DFT results

1. amorphous form of InGaZnO4, O atom (bonded to 1 In, 1 Ga and 2 Zn; 2.92 Å from the defect) at interstitial H (charge -1; as a hydroxyl; nearest metals Zn at 2.4 Å, Zn at 2.4 Å, Zn at 2.5 Å, In at 2.7 Å and Ga at 2.8 Å): HSE06 on r²SCAN geometries (remark: such values missed their lab check; a learned potential made the glass; metals trap two of the electrons, and in HSE06 such forms are almost never as stable as charge +1; includes a lasting rearrangement of the glass) C_Q(¹⁷O) 4.06 MHz